First-principles data

At the r²SCAN+rVV10 level, CdCO3·H2O in C2/c shows a calculated band gap of 3.3 eV.

At the r2SCAN meta-GGA level, cubic CeY3N4 in #221 shows a shear modulus of 112 GPa and a Young's modulus of 271 GPa.

According to r2SCAN meta-GGA, a (1 0 2) slab of tetragonal ordered Hf0.25Zr0.75O2 in #111 has a surface energy of 2.1 J/m².

According to r2SCAN meta-GGA, tetragonal MoSn15Ge32Si16 in #81 has a bulk modulus of 69 GPa.

At the DD-r²SCANH with spin-orbit coupling level, orthorhombic NaGeB3 in #38 shows a calculated band gap of 1.2 eV.

At the r2SCAN meta-GGA level, a (0 1 1) slab of orthorhombic Cu11Sb3 in #38 shows a surface energy of 0.7 J/m².

At the r2SCAN meta-GGA level, orthorhombic Co2HfSi in #62 shows a volume of 13 Å³ per atom.

According to r2SCAN meta-GGA, Ba2Mg4Ge3 in P-62m (elements: metals) has an energy of the cheapest swap of two unlike atoms of 1.44 eV.

At the r²SCAN+rVV10 level, a (0 1 0) slab of orthorhombic CuInUS3 in #63 shows a surface energy of 0.3 J/m².

According to HSE06 hybrid DFT, tetragonal NbO(AsO4) in #85 has a calculated least direct gap of 5.07 eV.

At the r2SCAN meta-GGA level, the (010) surface of Cu6GaGe in Pmm2 shows a work function of 4.6 eV.

According to HSE06+D3, GeSi7 in I-42m has a volume of 20 Å³ per atom.